Calculated properties

Task: estimate the r2SCAN result for Ir-substituting Zn at the [001] symmetric tilt Σ5 (310) grain boundary in CsCl-type IrAl (substituting on the most compressed Ir site, one solute atom per 0.85 nm²) (remark: not checked against measurements).
Answer: impurity segregation energy with respect to a substitutional lattice site in bulk IrAl (negative if bound) -0.10 eV

Task: estimate the r2SCAN result for Mn on the Ir site at the coincidence interface between IrAl(110) and Ta-terminated TaN(0001) in the WC structure (one solute atom per 1.14 nm², matched at 9:16 surface cells, rotated by 5.9°, TaN strained by -0.4% and -4.2%) (remark: not checked against measurements; an idealized interface, with no sites tried inside the TaN).
Answer: E_seg at the most stable segregation site, relative to a substitutional site in bulk IrAl (negative if bound) 0.45 eV